r2SCAN+rVV10 predicts that Sc2Se3 (R-3m) (remark: doubtful: it includes the strain energy of another functional's geometry) has a ΔEf of -1.91 eV per atom.
HSE06 predicts that the neutral germanium vacancy in ordered Ge0.5SiSn0.5C (P63mc, hexagonal) (simulation box of 36 atoms) has an average DOS within approximately ±0.4 eV of the Fermi level of 0.094 states/eV per atom.